First-principles data

HSE06//r2SCAN+rVV10 run on H-terminated Ge(100)-(2×1) (one H on each dimer atom) after adsorption of 3.1 O per nm², reaction 1/2 O2(g) → O(surface), 1.28 nm² cell (remark: r2SCAN+rVV10 missed its lab check on metals; a rebuilt layer, which a real surface needn't reach) finished: mean reaction energy (from zero up to this coverage) = -2.57 eV, mean reaction energy (from 1.6 per nm² up to this coverage) = -2.65 eV
r2SCAN+rVV10 run on Nb(110) + 13.0 N/nm² (adsorbed on the bare surface), reaction NH3(g) → N(surface) + 3/2 H2(g), 0.92 nm² cell (remark: this method missed its lab check; a rebuilt layer, which a real surface needn't reach) finished: mean reaction energy (from zero up to this coverage) = -1.88 eV
RPA@PBEsol//r2SCAN+rVV10 run on Cl-adsorbed GaN(101̄0) (θ = 8.1 Cl/nm², initially adsorbate-free surface), reaction 1/2 Cl2(g) → Cl(surface), 0.99 nm² cell (remark: not checked against measurements; a rebuilt layer, which a real surface needn't reach) finished: mean reaction energy (from zero up to this coverage) = -1.46 eV
HSE06//r2SCAN+rVV10 run on initially clean Si(111)-(2×2) adatom–rest-atom surface after adsorption of 5.2 I atoms per nm², reaction I(g) → I(surface), 1.53 nm² cell (remark: r2SCAN+rVV10 missed its lab check on metals; a rebuilt layer, which a real surface needn't reach) finished: mean reaction energy (from zero up to this coverage) = -2.80 eV
r2SCAN+rVV10 run on Rh(111) + 24.1 O/nm² (adsorbed on the bare surface), reaction O(g) → O(surface), 0.75 nm² cell (remark: this method missed its lab check; a rebuilt layer, which a real surface needn't reach; r2SCAN+rVV10's magnetism here may be an artefact) finished: mean reaction energy (from zero up to this coverage) = -4.25 eV